Computed values

NiPt<sub>2</sub>Fe (P4/mmm), neutral V<sub>Ni</sub>, supercell of 32 atoms
functional: r²SCAN
mean outward relaxation of the nearest neighbours around the defect: -0.016 Å
max. displacement of host atoms: 0.037 Å

SnIr<sub>2</sub>U<sub>2</sub> (P4/mbm), neutral V<sub>U</sub>, supercell of 30 atoms
functional: GGA-PBEsol
mean outward relaxation of the nearest neighbours around the defect: 0.056 Å
max. displacement of host atoms: 0.176 Å

Zr2CrIr2CuAl2 (P-4m2), neutral Ir vacancy (site 2 of 2), 32-atom cell
functional: r²SCAN
mean outward relaxation of the nearest neighbours around the defect: -0.067 Å
max. displacement of host atoms: 0.167 Å

Co<sub>2</sub>WTi<sub>3</sub> (P4/mmm), neutral V<sub>Co</sub>, supercell of 24 atoms
functional: r²SCAN
mean outward relaxation of the nearest neighbours around the defect: -0.023 Å
max. displacement of host atoms: 0.069 Å

VTi<sub>2</sub>CN<sub>2</sub> (I4/mmm), neutral Vac<sub>C</sub>, supercell of 30 atoms
functional: r²SCAN
mean outward relaxation of the nearest neighbours around the defect: 0.110 Å
max. displacement of host atoms: 0.129 Å

Al<sub>2</sub>Ni<sub>3</sub>Ca (P6/mmm), neutral V<sub>Ca</sub>, supercell of 36 atoms
functional: r²SCAN
mean outward relaxation of the nearest neighbours around the defect: 0.041 Å
max. displacement of host atoms: 1.249 Å

ZnInYS<sub>3</sub> (Cmcm), neutral Y<sub>Zn</sub>, supercell of 36 atoms
functional: HSE
remark: doubtful: the cell's symmetry or starting geometry may have kept it from a lower structure
mean outward relaxation of the nearest neighbours around the defect: 0.018 Å
max. displacement of host atoms: 1.043 Å

Al<sub>3</sub>Ga<sub>3</sub>InAs<sub>7</sub> (R3m), neutral Al<sub>As</sub> (site 3 of 7), supercell of 42 atoms
functional: r²SCAN
mean outward relaxation of the nearest neighbours around the defect: 0.044 Å
max. displacement of host atoms: 0.115 Å